Computed values

According to DFT-r2SCAN, the (10-10) surface of CaAg2Ga in R-3m (3.9 Å film) has an E_vac − E_F of 3.3 eV.
According to DFT-r2SCAN, Bi substituting for Ta in Ta3Sn in Pm-3n (1 in 24) has a lattice constant a of 5.320 Å, an average distance from the impurity site to the 14 nearest atoms of 3.177 Å and a volume change per atom of 1.560 %.
According to r2SCANh, GaInAsSb in P3m1 has a theoretical largest gap near E_F of 0.688 eV and a theoretical highest occupied to lowest unoccupied eigenvalue gap of 0.688 eV.
At the DFT-r2SCAN level, a neutral Cs self-interstitial (Cs_i) in CdCs3Cl5 in I4/mcm (36-atom cell) shows a greatest distance moved by any host atom of 1.598 Å.
According to WC, Ag3AsO3 in R3c has an atomic volume of 14 A^3/atom.
At the DFT-HSE06 level, a substitutional Te impurity at the S site (Te_S) (next to 4 Bi) in Bi2CuCsS4 in P2_1/m (1 in 16) (remark: doubtful: the cells may differ in a second way, such as a distortion that only some of them made, so their differences needn't come from the stated change) shows a lattice constant a of 4.166 Å, a lattice constant b of 14.43 Å, a lattice parameter c of 7.510 Å and a volume change per atom of 3.644 %.
At the DFT-PBEsol level, a neutral Mg self-interstitial (Mg_i) in Sc2La5Mg in I4mm (32-atom cell) shows an electronic density of states near the Fermi level (within about 0.4 eV) of 1.353 states/eV per atom.
According to PBEsol+DMFT, a substitutional Sn impurity at the Sb site (Sn_Sb) in FeY6Sb2 in P-62m (25% Sn) has a max. long-lived d moment (PM state) of 0.409 μ_B and a maximum equal-time d-shell moment of 1.920 μ_B.
According to DFT-r2SCAN, a neutral K self-interstitial (K_i) in RuKTeO6 in P312 (27-atom cell, from the pure elements) (remark: not the ground state) has a defect formation energy of -3.0 eV.
According to DFT-HSE06, Zn3TeSe2 in I2_12_12_1 has a theoretical band gap E_g of 1.5 eV.
According to DFT-r2SCAN, the (010) facet of W4TaTi3 in Cmm2 (9.0 Å film) has a surface energy per unit area of 2.7 J m-2.
At the DFT-HSE06 level, a neutral Ge-on-vanadium antisite (Ge_V) (site 1 of 4) in WV6Ge in Amm2 (32-atom cell) shows an electronic density of states near the Fermi level (within about 0.4 eV) of 0.477 states/eV per atom.
At the HSE12s level, the (001) facet of Re4YSi2 in P4_2/mnm (4.1 Å film) shows a theoretical band gap E_g of 0.0 eV.
According to PET-OMat-S (machine-learned potential), Pd8Rh in I4/mmm has a softest optical mode frequency at q = 0 (negative if unstable) of 112.0 cm^-1.
At the r2SCAN+SOC level, TaTi2ZrN4 in P2/m shows an electronic density of states near the Fermi level (within about 0.4 eV) of 0.408 states/eV per atom.
At the DFT-HSE06 level, Cs4CdNi3F12 in R-3m shows a theoretical largest gap near E_F of 5.702 eV, a theoretical highest occupied to lowest unoccupied eigenvalue gap of 5.702 eV and a maximum spin magnetic moment on a single atom of 1.797 μ_B.